DFT results

Within PBEsol on HSE06 geometries, W on Hf's site next to Zr on Hf's site in monoclinic HfO2 (P21/c) (charge 0, spin 1, about C1 symmetry, nucleus: Hf with 7 O at 2.04 to 2.25 Å, 3.42 Å from the atom with the most spin) is found to have a net spin on the atom (in its Voronoi cell) of 0.011 electrons.